CsNaS3 (space group Cmc21) | derived from HSE06, and from the study of self-trapping (r2SCAN, with the carrier's self-interaction removed), with any spin-orbit correction | theoretical band gap (including any spin-orbit correction) minus the self-trapped electron level depth: 0.77 eV
ScRh2Sn2 (space group P4/nmm) | r2SCAN | magnetic moment per atom: 0.00 μB/atom
hexagonal FeInO3 (space group #194), face: (1 0 10) | a learned potential, on slabs that it relaxed and DFT didn't | mean surface energy γ of the equilibrium morphology (slabs relaxed by ML force field, not by DFT): 1.45 J/m^2 | surface area share of the dominant form in the equilibrium morphology (slabs relaxed by ML potential, not DFT): 52 % | flatness of the equilibrium crystal shape from slabs relaxed with a machine-learning potential rather than DFT: 1 | equilibrium crystal shape (ECS) elongation from MLFF-relaxed slabs without DFT relaxation: 1.08 | equilibrium morphology sphericity (slabs optimised by ML potential, not by DFT): 0.92 | area fraction of {1 0 10} facets in the Wulff shape (MLIP-relaxed slabs, no DFT relaxation): 38 %
AgCdZnGaS4 (space group I-4) | r2SCAN+rVV10 | compression modulus: 72 GPa
ErMnSi (space group Pnma), (201) surface | r2SCAN | surface formation energy: 1.57 J/m^2
BaAlH5 (space group #33) | HSE06 | theoretical minimum direct energy gap: 3.80 eV | theoretical band gap in the presence of spin-orbit coupling: 3.65 eV
Ni8Si2P (space group #12) | r2SCAN | elastic shear modulus: 56 GPa | E-modulus: 153 GPa
La4Al2O9 (space group P21/c) | HSE06 | mean atomic volume: 15.7 Å^3/atom
Ti4TaIr3 (2 1 1) surface (space group #229) | r2SCAN | surface formation energy: 2.54 J/m^2
PtS (space group R-3m), (0001) surface | vdW-DF-cx | workfunction: 5.42 eV
pyrochlore Nd2Pt2O7, face: (2 1 1) | a search for surface states (r2SCAN) (remark: may differ on a face or cut of like energy; 4f levels left out) | theoretical surface bandgap Eg: 0.00 eV
CuPt-ordered GaAlAs2 (11-20) surface (space group #160) | the study of adsorption in HSE06 (starting from r2SCAN's structures) | oxygen adsorption energy calculated with the HSE06 hybrid functional: 0.49 eV | sulfur adsorption energy calculated with the HSE06 hybrid functional: -0.13 eV | oxygen adsorption energy minus sulfur adsorption energy with the HSE06 hybrid functional: 0.62 eV
InGa31O48 (space group #146) | B3LYP | theoretical band gap in the presence of spin-orbit coupling: 4.51 eV | volumetric mass density: 6.33 g/cm3 | energy relative to competing phases: 68 meV per atom
Rb2InGe4As7 (space group Cm) | a fit to the RPA's screening (on r2SCAN's bands) | range-separation parameter: 1.16 Å⁻¹
Y17MnZr6O36 (space group P1) | r2SCAN | volumetric mass density: 5.19 g/cm3 | energy relative to competing phases: 100 meV per atom | energy of cohesion: 7.14 eV atom⁻¹
RhPd2 (space group P-3m1) | PBEsol | volumetric mass density: 12.32 g/cm3 | energy relative to competing phases: 60 meV per atom | electronic DOS g(EF): 2.04 per eV per atom